Calculated properties

LDA run on BiSb3S6, sheet, at the lattice parameters of BiSb3Se6 (remark: doubtful) finished: electron affinity = 5.77 eV
HSE06@PBE run on AgLaO2 (space group P63/mmc) finished: calculated band gap = 4.19 eV
WC run on WVC2 (space group Pmm2), at the lattice parameters of TaWC2 finished: density of states within about 0.2 eV of the Fermi level = 0.859 states/eV per atom, mean Fermi velocity = 2.587 10⁵ m/s
PET-OMat-S (machine-learned potential) run on OsTiP (space group P-62m), -3% (10-10) biaxial strain finished: volume = 13.5 Å³/atom
MACE-MPA-0+D3(BJ) (machine-learned potential) run on indium fluoride (InF3) (space group Pm-3m), -2% (110) biaxial strain finished: energy relative to the unstrained cell = 5.472 meV/atom, mean in-plane stress, positive in tension = -2.458 GPa
PBE run on In6P5As (space group C222), -1.6% biaxial strain in the (001) plane finished: volume = 26.5 Å³/atom
PBE run on ε-gallium telluride (remark: doubtful: it includes the strain energy of another functional's geometry) finished: energy relative to the P63/mmc structure = 0.07 meV/atom
MACE-MPA-0 (machine-learned potential) run on CoFeB (space group Pbcm), +0.75% axial strain in the [001] direction finished: energy relative to the unstrained cell = 0.477 meV/atom, uniaxial stress, positive in tension = 2.325 GPa
WC run on SiGe2N4 (space group P21/m), under an applied pressure of 12 GPa finished: calculated smallest direct gap = 3.500 eV
PBEsol run on InAlSb2 (space group P-4m2) finished: lowest optical phonon at the zone centre (negative if imaginary) = 47.40 cm⁻¹
PET-OMat-S (machine-learned potential) run on Zr3VS8, sheet finished: formation energy = -1.33 eV/atom
r2SCAN run on ordered Si0.5Ge2.5P4 (space group Pm) (remark: doubtful: it includes the strain energy of another functional's geometry) finished: formation energy = 0.21 eV/atom